formula; space group; system; functional; remark; result
Pt3AgZn2; P4/mmm, No. 123; -; r²SCAN; -; "lattice parameter a 2.854 angstrom; c lattice constant 10.96 angstrom; theoretical density 15.33 g/cm^3; mean nearest-neighbor separation 2.670 angstrom"
Hg2Al3; P-3m1, No. 164; -; optB86b-vdW; -; density of electronic states g(E) within roughly 0.2 eV on either side of the Fermi level 0.362 states/eV per atom
magnesium fluorozirconate (MgZrF6); P4/mmm, No. 123; P4/mmm order with 33% unlike pairs; HSE; -; "theoretical density 2.832 g/cm^3; mean nearest-neighbor separation 1.988 angstrom"
Pb2ZnSn3S6; C2/m, No. 12; on the lattice of Pb2CdSn3S6; GGA-PBEsol; doubtful: the gap is so narrow that the bands may be inverted; average electron effective mass 0.19 mₑ
Ga4Al3P6As; R3m, No. 160; +1% biaxial strain in the (10-10) plane; GGA-PBEsol; -; "orientationally averaged effective hole mass (harmonic average) 0.317 mₑ; energy relative to the unstrained structure 2.053 meV atom⁻¹; average in-plane normal stress (+ tensile, − compressive) 1.664 GPa"
SrMg2Cu2; I4/mmm, No. 139; -; HSE; -; "C33 55.35 GPa; C44 20.89 GPa; isotropic Poisson ratio (VRH) 0.391; polycrystalline longitudinal elastic wave velocity vl 3.731 km s⁻¹; polycrystalline transverse sound velocity 1.578 km s⁻¹; θD from elastic constants 187.1 K"
Ti5Ge3O; P63/mcm; -; N12; -; formation energy from the elements -1.31 eV per atom
Pb3SnHg2Te6; P3m1, No. 156; -; PET-OMat-S (machine-learned potential); -; volume per atom 32.8 Å³/atom
antiperovskite Sr3SnO; -; -; optB88-vdW; -; volume per atom 27.2 Å³/atom
Pd3In4; R-3m; -; r²SCAN; -; density of electronic states g(E) within roughly 0.2 eV on either side of the Fermi level 0.401 states/eV per atom
GaAl3P2Sb2; Amm2, No. 38; -; r²SCAN; -; "lattice parameter a 4.107 angstrom; length of lattice vector b 8.213 angstrom; c lattice constant 11.66 angstrom; theoretical density 3.850 g/cm^3; mean nearest-neighbor separation 2.474 angstrom"
Pt2Ag; Cmcm; -; RPA@r2SCAN; -; ΔE relative to the I4/mmm configuration 0.721 meV atom⁻¹
LaCo2SiN; Cmcm; -; GGA-PBEsol; -; volume per atom 13.5 Å³/atom
CrMn3Ni2; Amm2, No. 38; +2.4% biaxial strain in the (001) plane, other dimensions held; GGA-PBEsol; -; "density of electronic states g(E) within roughly 0.2 eV on either side of the Fermi level 1.433 states/eV per atom; energy relative to the unstrained structure 22.40 meV atom⁻¹; average in-plane normal stress (+ tensile, − compressive) 13.57 GPa"
SrPdCu4; P-6m2, No. 187; -; PET-MAD-S 1.6 (machine-learned potential); -; formation energy from the elements -0.20 eV per atom
Mn2Ni3; R-3m, No. 166; -3.6% biaxial strain in the (10-10) plane, other dimensions held; SOGGA11; -; spin polarization near the Fermi level -18.10 %